Calculated properties

InCu₂Sb [R-3m, No. 166]
functional: PBEsol
near-Fermi-level density of states (DOS, window half-width ≈ 0.2 eV): 0.377 states/eV per atom
mean Fermi velocity ⟨v_F⟩: 11.04 10⁵ m/s

LaYTl₂S₄ [P2/m, No. 10], (001) biaxial strain, ε = +2.4%
functional: MACE-MPA-0 (machine-learned potential)
strain energy: 7.858 meV per atom
average in-plane normal stress (+ tensile, − compressive): 1.816 GPa

RuRh₂Pt [I-4m2, No. 119]
functional: HSE06
elastic stiffness c13: 218.0 GPa
elastic stiffness c33: 483.2 GPa
elastic stiffness c44: 216.7 GPa
isotropic Poisson ratio (VRH): 0.255
longitudinal acoustic velocity (polycrystalline average): 6.028 km s⁻¹
aggregate shear-wave velocity V_S: 3.455 km s⁻¹

Ag₂HgSiTe₄ [I-42m, No. 121]
functional: PBE0
calculated E_gap: 1.22 eV

LaYPt₂B₂N₂ [P4mm, No. 99]
functional: PBEsol
B_0: 195 GPa

Li₃Nb₂VCo₃Al₃ [Imm2, No. 44]
functional: r2SCAN
remark: doubtful
m_h* (harmonic average over directions): 0.405 mₑ

BaPd₅ [P6/mmm, No. 191]
functional: PBEsol
cell volume per atom: 18.7 Å³ per atom

Mg₂Mn₂SeTe₃ [P-4m2, No. 115]
functional: r²SCANh
remark: not the ground state
largest atomic spin magnetic moment: 4.520 Bohr magnetons

TaRuNiCu [Pmmm, No. 47]
functional: r²SCAN+rVV10
near-Fermi-level density of states (DOS, window half-width ≈ 0.2 eV): 0.222 states/eV per atom
mean Fermi velocity ⟨v_F⟩: 3.847 10⁵ m/s

Li₂Ba₂SbAs [P-6m2, No. 187]
functional: PET-OMat-S+D3(BJ) (machine-learned potential)
formation energy: -0.96 eV atom⁻¹

Zr₃N₂ [R-3m, No. 166], at 4.5 GPa
functional: SCAN+rVV10
remark: doubtful: the average over energy may be far from the value at the Fermi level itself, and can even change the other way
near-Fermi-level density of states (DOS, window half-width ≈ 0.2 eV): 0.436 states/eV per atom

MnIr₃ [P2/m, No. 10]
functional: PBEsol
near-Fermi-level density of states (DOS, window half-width ≈ 0.4 eV): 1.050 states/eV per atom
ω_max(Γ) of the simulation cell: 258.2 cm^-1
largest atomic spin magnetic moment: 2.554 Bohr magnetons

V₂Cr₃ [I4/mmm, No. 139]
functional: BEEF-vdW
cell volume per atom: 12.2 Å³ per atom

HfCu₂Zn [P4/mmm, No. 123], constrained to the HfIr₂Zn lattice
functional: PBEsol
bulk resistivity × MFP, c direction: 5.650 10⁻¹⁶ Ω m²

Sc₃Pt₂Au [P4/mmm, No. 123]
functional: PBEsol
cell volume per atom: 17.8 Å³ per atom

SO₂ [P2₁2₁2₁, No. 19], at 8 GPa
functional: B3LYP
calculated minimum vertical band gap: 4.040 eV